| compound | symmetry | case | experimental value | functional | remark | result |
|---|---|---|---|---|---|---|
| Al4N3P | Cm | +1.5% shear strain between [010] and [100] | - | PET-OMat-S (machine-learned potential) | - | lowest optical-branch frequency at the BZ center (negative for an imaginary mode) 151.0 cm-1 |
| InZnRh2 | P4/mmm | -2% (110) biaxial strain | - | PET-OMat-S (machine-learned potential) | - | lowest optical-branch frequency at the BZ center (negative for an imaginary mode) 117.2 cm-1 |
| CaGeO3 | Pm-3m | fixed CaSiO3 cell | - | r2SCAN meta-GGA | - | lowest optical-branch frequency at the BZ center (negative for an imaginary mode) 226.8 cm-1; mean high-frequency relative permittivity 3.706; polarization-averaged long-wavelength refractive index 1.925; refractive index difference ne − no 0.000 |
| AgMgBa | P4/nmm | - | - | HSE06 hybrid DFT | - | lowest optical-branch frequency at the BZ center (negative for an imaginary mode) 52.01 cm-1 |
| CdZnSi2As4 | I-4 | - | - | r2SCAN meta-GGA | - | lowest optical-branch frequency at the BZ center (negative for an imaginary mode) 63.44 cm-1; κl,avg (300 K) 10.87 W/(m K); in-plane (⊥ c) lattice thermal conductivity at 300 K 11.17 W/(m K); c-axis phonon thermal conductivity κph at T = 300 K 10.28 W/(m K); Tr(κL)/3 at 300 K with zero isotopic mass variance 11.16 W/(m K) |
| La4N2S3 | C2/c | uniaxial strain ∥ [010]: +1.5% | - | DFT (PBEsol) | - | lowest optical-branch frequency at the BZ center (negative for an imaginary mode) 73.39 cm-1; mean high-frequency relative permittivity 7.292; polarization-averaged long-wavelength refractive index 2.700 |
| Fe6GaGe | P4/mmm | - | - | MACE-MPA-0 (machine-learned potential) | - | lowest optical-branch frequency at the BZ center (negative for an imaginary mode) 133.7 cm-1 |
| ZnTa2C | R-3m | - | - | DFT (PBEsol) | - | lowest optical-branch frequency at the BZ center (negative for an imaginary mode) 117.2 cm-1; phonon-limited basal-plane resistivity at 300 K 33.48 uOhm cm; c-axis ρe-ph at 300 K 25.39 uOhm cm; λep 0.287; electron MFP at 300 K 9.611 nm |
| HgCaAsCl | R-3m | - | - | rVV10 | - | lowest optical-branch frequency at the BZ center (negative for an imaginary mode) 28.06 cm-1 |
| GaKTe2 | I4/mcm | - | - | r2SCAN meta-GGA | - | lowest optical-branch frequency at the BZ center (negative for an imaginary mode) 60.70 cm-1 |
| V7Ge | Pm-3 | - | - | DFT (PBEsol) | - | lowest optical-branch frequency at the BZ center (negative for an imaginary mode) 147.8 cm-1 |
| Cs2SCl4IBr | I4mm | - | - | DFT (PBEsol) | - | lowest optical-branch frequency at the BZ center (negative for an imaginary mode) 37.86 cm-1; mean high-frequency relative permittivity 4.591; polarization-averaged long-wavelength refractive index 2.143 |
| AgNCO | P21/m | -4.5% strain along the [100] axis, no transverse cell relaxation | - | r2SCAN+D3(BJ) | - | lowest optical-branch frequency at the BZ center (negative for an imaginary mode) 27.95 cm-1 |
| SnCu3 | P63/mmc | - | - | HSE06 hybrid DFT | - | lowest optical-branch frequency at the BZ center (negative for an imaginary mode) 87.06 cm-1 |
| Ti2Sn | P63/mmc | - | - | DFT (PBEsol) | - | lowest optical-branch frequency at the BZ center (negative for an imaginary mode) 66.27 cm-1 |
| WHfSi2 | P21/m | - | - | PET-OMat-S (machine-learned potential) | - | lowest optical-branch frequency at the BZ center (negative for an imaginary mode) 109.5 cm-1 |
| AlIn2Ca3 | Cmmm | - | - | DFT (PBEsol) | - | lowest optical-branch frequency at the BZ center (negative for an imaginary mode) 30.82 cm-1 |
| Sr3BrCl5 | Amm2 | on the lattice of Ba3BrCl5 | - | r2SCAN meta-GGA | - | lowest optical-branch frequency at the BZ center (negative for an imaginary mode) 27.37 cm-1; mean high-frequency relative permittivity 2.861; polarization-averaged long-wavelength refractive index 1.691 |
| ordered Hg0.6Zn0.4Te | Imm2 | - | - | r2SCAN meta-GGA | - | lowest optical-branch frequency at the BZ center (negative for an imaginary mode) 19.38 cm-1; κl,avg (300 K) 1.032 W/(m K); Tr(κL)/3 at 300 K with zero isotopic mass variance 1.036 W/(m K) |
| NiTi2 | I4/mmm | - | - | DFT-LDA | - | lowest optical-branch frequency at the BZ center (negative for an imaginary mode) 180.3 cm-1 |
| NbS2 | P42/mnm | at 2.5 GPa | - | HSE06 hybrid DFT | - | lowest optical-branch frequency at the BZ center (negative for an imaginary mode) 43.40 cm-1 |
| CuPt2W | P4/mmm | - | - | SevenNet-l3i5 (machine-learned potential) | doubtful: it relaxed to a cell whose proportions differ from the given one's by over 8% | lowest optical-branch frequency at the BZ center (negative for an imaginary mode) 88.18 cm-1 |
| AlCuPdIr | F-43m | uniaxial strain ∥ [110]: -1% | - | DFT (PBEsol) | - | lowest optical-branch frequency at the BZ center (negative for an imaginary mode) 151.8 cm-1 |
| RuB2 | Pmmn | +1% (100) biaxial strain | - | r2SCAN meta-GGA | - | lowest optical-branch frequency at the BZ center (negative for an imaginary mode) 139.1 cm-1 |
| GaIrRuTi | F-43m | - | - | DFT-LDA | - | lowest optical-branch frequency at the BZ center (negative for an imaginary mode) 200.7 cm-1 |
| LuInO3 | P21/m | - | - | DFT (PBEsol) | - | lowest optical-branch frequency at the BZ center (negative for an imaginary mode) 66.63 cm-1; mean high-frequency relative permittivity 4.009; polarization-averaged long-wavelength refractive index 2.002 |
| TaScP2 | R-3m | - | - | HSE06 hybrid DFT | - | lowest optical-branch frequency at the BZ center (negative for an imaginary mode) 130.2 cm-1 |
| brookite TiO2 | Pbca | +1.6% uniaxial strain along [001] | unstrained TiO2 (brookite, Pbca): refractive index = 2.7; unstrained TiO2 (rutile, P42/mnm): electronic permittivity = 7.37 (weighted mean over directions) | r2SCAN meta-GGA | - | lowest optical-branch frequency at the BZ center (negative for an imaginary mode) 118.1 cm-1; mean high-frequency relative permittivity 6.331; polarization-averaged long-wavelength refractive index 2.516 |
| CdSiP2 chalcopyrite | - | uniaxial strain ∥ [100]: +0.5% | - | HSE06 hybrid DFT | - | lowest optical-branch frequency at the BZ center (negative for an imaginary mode) 70.67 cm-1 |
| SiCl4 | I-42m | - | - | rev-vdW-DF2 | - | lowest optical-branch frequency at the BZ center (negative for an imaginary mode) 58.83 cm-1 |
| arsenopyrite-type FeAsTe | - | uniaxial strain ∥ [010]: -3% | - | N12 | - | lowest optical-branch frequency at the BZ center (negative for an imaginary mode) 101.3 cm-1 |
| In3PSb2 | I-4m2 | - | - | r2SCAN meta-GGA | - | lowest optical-branch frequency at the BZ center (negative for an imaginary mode) 39.81 cm-1; κl,avg (300 K) 10.67 W/(m K); in-plane (⊥ c) lattice thermal conductivity at 300 K 11.51 W/(m K); c-axis phonon thermal conductivity κph at T = 300 K 9.000 W/(m K); Tr(κL)/3 at 300 K with zero isotopic mass variance 10.72 W/(m K) |